{"formula": "Pca2₁ Hf0.5Zr0.5O2 with 6.25% Sc on cation sites and 3.12% F on anion sites", "case": "stress-free, one SQS (Hf15Zr15Sc2O62F2), homogeneous switching, polar layers become spacers and spacers become polar", "xc": "r2SCAN+rVV10", "remark": "not checked against measurements; another path to the same state is lower", "activation barrier for ferroelectric switching [meV per formula unit]": 108.0}
{"formula": "wurtzite Al0.75Sc0.25N with Be on 4.17% of the cation sites and O on 4.17% of the anion sites", "case": "stress-free, one quasi-random Al34Sc12Be2N46O2 cell, lowest unconstrained path found for polarization reversal in 48 formula units", "xc": "r²SCAN", "remark": "not checked against measurements", "activation barrier for ferroelectric switching [meV per formula unit]": 63.8}
{"formula": "polar orthorhombic (Pca21) HfO2 with Ca on 3.12% of the cation sites and compensating vacancies on 1.56% of the O sites", "case": "(001) film at -2% biaxial strain, one quasi-random Hf31CaO63 cell, lowest unconstrained path found for polarization reversal in 32 formula units", "xc": "DFT-LDA", "remark": "not checked against measurements", "activation barrier for ferroelectric switching [meV per formula unit]": 30.5}
{"formula": "Pca2₁ HfO2 with 6.25% Sm on cation sites, compensated by vacancies on 1.56% of O sites", "case": "zero external stress, single Hf30Sm2O63 SQS cell, concerted ferroelectric switching by O migration across the cation layers via Pbcm", "xc": "GGA-PBEsol", "remark": "not checked against measurements", "activation barrier for ferroelectric switching [meV per formula unit]": 157.7, "E_reversed − E_initial (dopants fixed in place) [meV per formula unit]": 3.9, "spontaneous polarisation along c, taken as half the switched charge [μC/cm2]": 66.8}
{"formula": "Pca2₁ HfO2 with 18.8% Sb on cation sites, compensated by vacancies on 4.69% of O sites", "case": "stress-free, one Hf26Sb6O61 SQS, most favourable unconstrained ferroelectric reversal path identified in a cell of 32 f.u.", "xc": "HSE06 on r2SCAN+rVV10 geometries", "remark": "not checked against measurements", "activation barrier for ferroelectric switching [meV per formula unit]": 42.8}
{"formula": "Al- and Nb-codoped o-HfO2 (Pca2₁), Al at 3.12% and Nb at 3.12% of the cation sublattice", "case": "stress-free, one Hf30AlNbO64 SQS, most favourable unconstrained ferroelectric reversal path identified in a cell of 32 f.u.", "xc": "DFT-LDA", "remark": "not checked against measurements", "activation barrier for ferroelectric switching [meV per formula unit]": 56.5}
{"formula": "Hf0.5Zr0.5O2 in the polar orthorhombic Pca2_1 structure with Ga replacing 3.12% and Sc replacing 3.12% of the cations, charge-balanced by vacancies on 1.56% of the O sites", "case": "zero external stress, single Hf15Zr15GaScO63 SQS cell, concerted ferroelectric switching by O migration across the cation layers via Pbcm", "xc": "HSE06 on r2SCAN+rVV10 geometries", "remark": "not checked against measurements", "activation barrier for ferroelectric switching [meV per formula unit]": 165.3}
{"formula": "Pca2₁ HfO2 with 3.12% Mg on cation sites, compensated by vacancies on 1.56% of O sites", "case": "(111) film with εxx = εyy = +2% in the film plane, one Hf31MgO63 SQS supercell, homogeneous reversal, former spacer layers carrying the polarization afterwards and former polar layers acting as spacers", "xc": "DFT-LDA", "remark": "not checked against measurements; another path to the same state is lower", "activation barrier for ferroelectric switching [meV per formula unit]": 96.7}
{"formula": "wurtzite Al0.75Sc0.25N with Zn on 4.17% of the cation sites and O on 4.17% of the anion sites", "case": "stress-free, one Al34Sc12Zn2N46O2 SQS, most favourable unconstrained ferroelectric reversal path identified in a cell of 48 f.u.", "xc": "r²SCAN", "remark": "not checked against measurements", "activation barrier for ferroelectric switching [meV per formula unit]": 74.4}
{"formula": "wurtzite GaN with Ca on 12.5% of the cation sites and Hf on 12.5% of the cation sites", "case": "stress-free, one quasi-random Ga36Ca6Hf6N48 cell, lowest unconstrained path found for polarization reversal in 48 formula units", "xc": "GGA-PBEsol", "remark": "not checked against measurements", "activation barrier for ferroelectric switching [meV per formula unit]": 69.1}
{"formula": "polar orthorhombic (Pca21) Hf0.5Zr0.5O2 with Gd on 3.12% of the cation sites and Ta on 3.12% of the cation sites", "case": "stress-free, one quasi-random Hf15Zr15GdTaO64 cell, uniform polarization reversal through the tetragonal structure", "xc": "r2SCAN+rVV10", "remark": "not checked against measurements", "activation barrier for ferroelectric switching [meV per formula unit]": 57.1, "E_reversed − E_initial (dopants fixed in place) [meV per formula unit]": -1.7, "spontaneous polarisation along c, taken as half the switched charge [μC/cm2]": 53.6}
{"formula": "wurtzite-structure AlN with 41.7% of its cation sites occupied by Sc", "case": "ε = -3% (biaxial), (0001) film, Al28Sc20N48 SQS supercell, collective wurtzite-to-wurtzite inversion via the layered-hexagonal geometry", "xc": "r²SCAN", "remark": "not checked against measurements", "activation barrier for ferroelectric switching [meV per formula unit]": 417.3, "E_reversed − E_initial (dopants fixed in place) [meV per formula unit]": -2.5}
{"formula": "wurtzite-structure ZnO with 16.7% of its cation sites occupied by Mg", "case": "ε = 0% (biaxial), (0001) film, Zn40Mg8O48 SQS supercell, collective wurtzite-to-wurtzite inversion via the layered-hexagonal geometry", "xc": "GGA-PBEsol", "remark": "not checked against measurements", "activation barrier for ferroelectric switching [meV per formula unit]": 221.4, "E_reversed − E_initial (dopants fixed in place) [meV per formula unit]": -0.1}
{"formula": "Pca2₁ HfO2 with 6.25% Dy on cation sites, compensated by vacancies on 1.56% of O sites", "case": "stress-free, one Hf30Dy2O63 SQS, most favourable unconstrained ferroelectric reversal path identified in a cell of 32 f.u.", "xc": "DFT-LDA", "remark": "not checked against measurements", "activation barrier for ferroelectric switching [meV per formula unit]": 49.1}
{"formula": "polar Pca2₁ orthorhombic Hf0.5Zr0.5O2", "case": "(111) film with εxx = εyy = 0% in the film plane, one Hf16Zr16O64 SQS supercell, homogeneous reversal, former spacer layers carrying the polarization afterwards and former polar layers acting as spacers", "xc": "r2SCAN+rVV10", "remark": "not checked against measurements; another path to the same state is lower", "activation barrier for ferroelectric switching [meV per formula unit]": 90.6}
{"formula": "polar Pca2₁ orthorhombic ZrO2", "case": "(001)-oriented film under -2% epitaxial (biaxial) strain, coherent polarization switching through the tetragonal phase", "xc": "GGA-PBEsol", "remark": "not checked against measurements", "activation barrier for ferroelectric switching [meV per formula unit]": 43.5, "spontaneous polarisation along c, taken as half the switched charge [μC/cm2]": 61.0}
{"formula": "wurtzite GaN with B on 4.17% of the cation sites", "case": "(0001) film at +2% biaxial strain, one quasi-random Ga46B2N48 cell, uniform polarization reversal through the layered hexagonal structure", "xc": "GGA-PBEsol", "remark": "not checked against measurements", "activation barrier for ferroelectric switching [meV per formula unit]": 438.8, "E_reversed − E_initial (dopants fixed in place) [meV per formula unit]": 0.0}
{"formula": "wz-AlN:La (16.7 at.% of cations) with La in unbroken [0001] columns", "case": "mechanically free, Al40La8N48 cell, lowest of the unconstrained pathways found for reversing the polarization of 48 formula units", "xc": "r²SCAN", "remark": "not checked against measurements", "activation barrier for ferroelectric switching [meV per formula unit]": 80.9}
{"formula": "wurtzite-structure Al0.75Sc0.25N with 8.33% of its cation sites occupied by Y", "case": "ε = -1% (biaxial), (0001) film, Al32Sc12Y4N48 SQS supercell, collective wurtzite-to-wurtzite inversion via the layered-hexagonal geometry", "xc": "r²SCAN", "remark": "not checked against measurements", "activation barrier for ferroelectric switching [meV per formula unit]": 351.1, "E_reversed − E_initial (dopants fixed in place) [meV per formula unit]": 14.4}
{"formula": "wurtzite-structure ZnO with 33.3% of its cation sites occupied by Mg", "case": "ε = +3% (biaxial), (0001) film, Zn32Mg16O48 SQS supercell, collective wurtzite-to-wurtzite inversion via the layered-hexagonal geometry", "xc": "DFT-LDA", "remark": "not checked against measurements", "activation barrier for ferroelectric switching [meV per formula unit]": 63.2, "E_reversed − E_initial (dopants fixed in place) [meV per formula unit]": -0.1}
{"formula": "Lu- and Ta-codoped o-HfO2 (Pca2₁), Lu at 12.5% and Ta at 12.5% of the cation sublattice", "case": "stress-free, one Hf24Lu4Ta4O64 SQS, homogeneous ferroelectric reversal along the tetragonal-mediated path", "xc": "DFT-LDA", "remark": "not checked against measurements", "activation barrier for ferroelectric switching [meV per formula unit]": 67.0, "E_reversed − E_initial (dopants fixed in place) [meV per formula unit]": -1.2, "spontaneous polarisation along c, taken as half the switched charge [μC/cm2]": 56.9}
{"formula": "AlN in the wurtzite structure", "case": "(0001) film biaxially strained by +2%, P reversal in 48 f.u., lowest path found, path unconstrained", "xc": "HSE06 on r2SCAN+rVV10 geometries", "remark": "not checked against measurements", "activation barrier for ferroelectric switching [meV per formula unit]": 84.4}
{"formula": "polar orthorhombic (Pca21) HfO2 with uncompensated vacancies on 3.12% of the O sites", "case": "(111) film at -2% biaxial strain, Hf32O62 cell, lowest unconstrained path found for polarization reversal in 32 formula units", "xc": "HSE06 on r2SCAN+rVV10 geometries", "remark": "not checked against measurements; a path that begins at a vacancy wasn't tried", "activation barrier for ferroelectric switching [meV per formula unit]": 27.5}
{"formula": "polar orthorhombic (Pca21) ZrO2 with C on 6.25% of the cation sites", "case": "stress-free, one quasi-random Zr30C2O64 cell, lowest unconstrained path found for polarization reversal in 32 formula units", "xc": "DFT-LDA", "remark": "not checked against measurements", "activation barrier for ferroelectric switching [meV per formula unit]": 58.3}